DFT results

Task: estimate the DFT-r2SCAN result for a (10-11) slab of ordered Hf0.5Zr0.5 (space group P-6m2) (remark: on the Hf side of (10−11), O nearest to Hf and Zr, H to Zr).
Answer: r2SCAN activation energy for dissociation of adsorbed H2O 0.15 eV and H2O dissociation TS energy (r2SCAN) -0.837 eV

Q: What does DFT-r2SCAN give for a (1 0 3) slab of Y3AsS2 (space group Immm) (remark: on (103), O next to Y, H to As and Y)?
A: The r2SCAN activation energy for dissociation of adsorbed H2O is 0.74 eV and the H2O dissociation TS energy (r2SCAN) is -0.033 eV.

Task: estimate the DFT-r2SCAN result for a (0001) slab of α-Ta2C (remark: on (0001), next to Ta).
Answer: r2SCAN activation energy for dissociation of adsorbed H2O 0.32 eV, H2O dissociation TS energy (r2SCAN) -0.454 eV and energy of dissociatively adsorbed H2O with adjacent fragments, using the r²SCAN functional -2.99 eV

Task: estimate the DFT-r2SCAN result for a (10-10) slab of Rh6In3Sn2B2 (space group P-62m) (remark: on (10−10), nearest to In and Rh).
Answer: r2SCAN activation energy for dissociation of adsorbed H2O 0.69 eV, kinetic barrier to dissociative adsorption of H2O gas with the r2SCAN meta-GGA 0.31 eV, energy of dissociatively adsorbed H2O with adjacent fragments, using the r²SCAN functional -0.80 eV and H2O dissociation TS energy (r2SCAN) 0.309 eV

Q: What does DFT-r2SCAN give for a (0 0 1) slab of HfGe2 (space group Cmcm) (remark: on (001), O next to Hf, H to Ge and Hf)?
A: The r2SCAN activation energy for dissociation of adsorbed H2O is 0.60 eV, the H2O dissociation TS energy (r2SCAN) is -0.45 eV and the energy of dissociatively adsorbed H2O with adjacent fragments, using the r²SCAN functional is -1.26 eV.

Q: What does DFT-r2SCAN give for a (0001) slab of Be (space group P6_3/mmc) (remark: on (0001))?
A: The r2SCAN activation energy for dissociation of adsorbed H2O is 0.84 eV, the kinetic barrier to dissociative adsorption of H2O gas with the r2SCAN meta-GGA is 0.67 eV, the energy of dissociatively adsorbed H2O with adjacent fragments, using the r²SCAN functional is -0.27 eV and the H2O dissociation TS energy (r2SCAN) is 0.667 eV.

Task: estimate the DFT-r2SCAN result for a (1 0 -1) slab of HfTi3N (space group C2/m) (remark: on (10−1), next to Ti).
Answer: r2SCAN activation energy for dissociation of adsorbed H2O 0.12 eV, H2O dissociation TS energy (r2SCAN) -1.123 eV and energy of dissociatively adsorbed H2O with adjacent fragments, using the r²SCAN functional -3.76 eV

Task: estimate the DFT-r2SCAN result for a (1 2 1) slab of FePd4 (space group I4/m) (remark: on (121), O next to Fe, H to Pd).
Answer: r2SCAN activation energy for dissociation of adsorbed H2O 0.75 eV, kinetic barrier to dissociative adsorption of H2O gas with the r2SCAN meta-GGA 0.18 eV and H2O dissociation TS energy (r2SCAN) 0.179 eV

Task: estimate the DFT-r2SCAN result for a (10-10) slab of LuNi5 (space group P6/mmm) (remark: on the LuNi side of (10−10), O nearest to Lu, H to Ni).
Answer: r2SCAN activation energy for dissociation of adsorbed H2O 0.11 eV and H2O dissociation TS energy (r2SCAN) -0.776 eV

Task: estimate the DFT-r2SCAN result for a (10-14) slab of ordered Zr0.5Ti0.5N (space group R-3m) (remark: on (10−14), O next to Zr, H to N and Zr).
Answer: r2SCAN activation energy for dissociation of adsorbed H2O 0.18 eV and H2O dissociation TS energy (r2SCAN) -0.527 eV

Q: What does DFT-r2SCAN give for a (3 1 -1) slab of Hf2Ti2N3 (space group C2/m) (remark: on (31−1), next to Hf)?
A: The r2SCAN activation energy for dissociation of adsorbed H2O is 0.25 eV and the H2O dissociation TS energy (r2SCAN) is -0.565 eV.

Task: estimate the DFT-r2SCAN result for a (1 1 0) slab of bcc Nb (remark: on (110)).
Answer: r2SCAN activation energy for dissociation of adsorbed H2O 0.12 eV, H2O dissociation TS energy (r2SCAN) -0.479 eV and energy of dissociatively adsorbed H2O with adjacent fragments, using the r²SCAN functional -3.09 eV

Task: estimate the DFT-r2SCAN result for a (10-14) slab of ZrTaC2 (space group R-3m) (remark: on (10−14), O next to Zr, H to C and Zr).
Answer: r2SCAN activation energy for dissociation of adsorbed H2O 0.36 eV and H2O dissociation TS energy (r2SCAN) -0.362 eV

Q: What does DFT-r2SCAN give for a (0001) slab of PdTl2As (space group R3m) (remark: on the first side of (0001), O next to Tl, H to As)?
A: The r2SCAN activation energy for dissociation of adsorbed H2O is 1.21 eV, the kinetic barrier to dissociative adsorption of H2O gas with the r2SCAN meta-GGA is 1.09 eV, the energy of dissociatively adsorbed H2O with adjacent fragments, using the r²SCAN functional is 0.83 eV and the H2O dissociation TS energy (r2SCAN) is 1.092 eV.

Task: estimate the DFT-r2SCAN result for a (10-10) slab of Tm5MgIn3 (space group P6_3/mcm) (remark: on the Tm side of (10−10), next to Tm).
Answer: r2SCAN activation energy for dissociation of adsorbed H2O 0.24 eV, energy of dissociatively adsorbed H2O with adjacent fragments, using the r²SCAN functional -3.07 eV and H2O dissociation TS energy (r2SCAN) -0.794 eV

Q: What does DFT-r2SCAN give for the (111) surface of Li2PdSb (space group F-43m) (remark: on the second side of (111), O next to Li, H to Sb)?
A: The r2SCAN activation energy for dissociation of adsorbed H2O is 0.36 eV, the energy of dissociatively adsorbed H2O with adjacent fragments, using the r²SCAN functional is -0.62 eV and the H2O dissociation TS energy (r2SCAN) is -0.284 eV.